Within rev-vdW-DF2, the reaction Ru(dmbd)(CO)3* → Ru(CO)3* + dmbd* on Ru(0001) precovered with 1.3 dmbd per nm² (1.59 nm² cell, dmbd: 2,3-dimethylbutadiene) (remark: this method missed its lab check on clean surfaces' barriers; a ligand is bound by another atom than usual; a lower path may have been missed; only an estimate, as no saddle converged) is found to have an activation energy (E$_{a}$) relative to the adsorbed reactant state of 1.35 eV.
the surface reaction CH$_{3}$OH_ads → CH$_{3}$O_ads + H_ads on single-crystal Mo(111) was studied in optB88-vdW//rev-vdW-DF2 (remark: the same calculation in rev-vdW-DF2 missed its lab check), where its activation energy (E$_{a}$) relative to the adsorbed reactant state equals 0.43 eV and its E$_{a}$,app (from the gas-phase reactant) equals -0.49 eV.